formula & space group & system & functional & remark & result & measured \\
\hline
In$_{2}$Zr & Fddd, No. 70 & - & DFT (PBEsol) & - & density of states N(E) averaged over approximately E$_{F}$ ± 0.2 eV 1.069 states/eV per atom; orientationally averaged unscreened plasma frequency 3.740 eV; orientationally averaged ρλ figure of merit 13.35 10⁻¹⁶ Ω m² & - \\
RhAgW$_{2}$ & Pmm2, No. 25 & - & HSE12 & - & density of states N(E) averaged over approximately E$_{F}$ ± 0.2 eV 0.431 states/eV per atom; average Fermi velocity 5.889 10⁵ m/s & - \\
ordered Ga$_{0.25}$Al$_{0.75}$P$_{0.25}$As$_{0.75}$ & Cm, No. 8 & -1.5% isotropic strain within the (010) plane & r²SCAN+D3(BJ) & without LO-TO splitting & top zone-centre optical mode 440 1/cm & - \\
Pt$_{2}$ZnNb & P4/mmm, No. 123 & - & DFT (PBEsol) & - & volume per atom 15.2 Å3/atom & - \\
GeBi2Te4 & R-3m & at 1.5 GPa & r²SCAN+rVV10 & - & cell parameter a 4.294 Å; unit-cell parameter c 41.08 Å; density 7.603 g/cm³; average distance from each atom to its closest neighbor 3.006 Å; mean distance between the Te site and its first-shell neighbors 3.078 Å & GeBi2Te4 (trigonal, R-3m) at ambient pressure: a = 4.318, c = 41.259 Å (XRD), density 7.512 g/cm³ (X-ray density) \\
NiMg$_{5}$O$_{6}$ & C2/m, No. 12 & - & DFT (PBEsol) & - & calculated electronic band gap 1.47 eV & - \\
Cu2SbPS8 & C2 & - & PBEsol+DMFT & - & calculated electronic band gap 1.02 eV & - \\
CaC2N2SeS & P-1 & - & r²SCAN+SOC & doubtful: it relaxed to a cell whose proportions differ from the given one's by over 8% & CBM effective mass 1.44 m₀ & - \\
BaIrRhO6 & P312 & -1% uniaxial strain along [0001] & PBEsol+DMFT & - & calculated electronic band gap 0.00 eV & - \\
CaYNi2As2 & P-3m1 & - & PET-OMat-S (machine-learned potential) & - & G$_{H}$ 41.57 GPa; Hill-averaged Young's modulus 107.3 GPa; single-crystal elastic constant C11 171.9 GPa; single-crystal elastic constant C12 91.06 GPa; single-crystal elastic constant C13 41.58 GPa; single-crystal elastic constant C33 113.2 GPa & - \\
Hg$_{5}$CdSe$_{2}$Te$_{4}$ & Cm, No. 8 & under an applied pressure of 2 GPa & r2SCAN meta-GGA & - & cell parameter a 14.89 Å; unit-cell parameter b 4.502 Å; unit-cell parameter c 12.65 Å; density 7.715 g/cm³; average distance from each atom to its closest neighbor 2.707 Å & - \\
In$_{2}$CuAgNi$_{2}$ & P3m1, No. 156 & -3% isotropic strain within the (11-20) plane & DFT (PBEsol) & - & density of states N(E) averaged over approximately E$_{F}$ ± 0.2 eV 0.465 states/eV per atom; direction-averaged in-plane stress σ$_{ip}$ (positive for tension) -7.218 GPa & - \\